crystal, space group, system, method, calculated bandgap [eV]
SnZnNa2Se3S, "Cm, No. 8", -, AM05+U, 0.73
ZrLiRbF6, "P312, No. 149", -, DFT-HSE06, 9.42
ordered Mg0.25Cd0.25Zn0.5S, "R3m, No. 160", "-3.6% strain along [11-20], no Poisson relaxation", MS1, 2.17
ordered Sc0.2In0.6Al0.2N, "R3m, No. 160", [1-100] axis strained uniaxially by +3%, r2SCAN+D3(BJ), 0.75